First-principles data

elementary step SiF(CH3)3* + * → Si(CH3)3* + F* on Ru(0001)
functional: rev-vdW-DF2
remark: this method missed its lab check; a lower path, on which other bonds change too, may exist; only an estimate, as no saddle converged
E_TS − E_IS, with the adsorbed reactant as initial state: 1.14 eV
apparent activation barrier, referenced to the gas-phase reactant: 0.67 eV

C2H5 adsorbed on bare Cu(111), coverage 1.14 per nm², intact
functional: RPBE
shortest C_ads–Cu_surf bond distance: 2.05 Å

CH3C(CH2)CH2* → CH3C(CH)CH2* + H* on the Al-terminated Al3Ta(110) surface
functional: rev-vdW-DF2
remark: this method missed its lab check
E_TS − E_IS, with the adsorbed reactant as initial state: 1.43 eV

CaF2 (Fm-3m), Ga on Ca's site, in the growth that favours it most, with chemical potentials relative to the elements of 0 eV for Ga and -4.95 eV for Ca
functional: r2SCAN with HSE06 band edges
remark: an unsure finite-size correction; not checked against measurements
formation energy in the -4 charge state with the Fermi level at the valence band maximum: 35.21 eV
formation energy in the -5 charge state with the Fermi level at the valence band maximum: 45.26 eV

ionizing collision of an electron with a free GeH2Cl2 molecule producing GeHCl2 + H⁺ + 2e
functional: ωB97M-V//ωB97X-D3(BJ)
remark: not checked against measurements
thermochemical onset at 0 K: 16.83 eV

subsurface interstitial O under the Al/Rh-terminated RhAl(110) surface, the most weakly bound atom of an adsorbed layer of 10.6 O atoms/nm² (8 per cell), with the others left on the surface, most stable site up to 2.15 Å deep
functional: BEEF-vdW on rescaled rev-vdW-DF2 geometries
remark: the same calculation in rev-vdW-DF2 missed its lab check on pure metals; the layer reconstructs the surface, and other reconstructions may be lower; a whole plane shifted sideways, so it may depend on the slab's size; metastable, as a structure with another adatom moved lies lower
energy referenced to oxygen adsorbed on the surface: 1.74 eV

Al(CH3)2Cp adsorbed on Al/Co-terminated CoAl(110)
functional: rev-vdW-DF2
remark: this method missed its lab check; some starts fell apart, so it may be short-lived
formation energy (against Al(CH3)2Cp(g)): -1.90 eV
formation energy relative to Al(s), CH4(g) and H2(g): 5.15 eV

gaseous SnMe2Br, name: bromodimethyltin
functional: PBE0-D3(BJ)//ωB97X-D3(BJ)
remark: not checked against measurements
vertical ionization energy: 7.78 eV
AIE: 6.89 eV
EA_v: 1.57 eV
AEA: 2.27 eV
anion VDE: 2.68 eV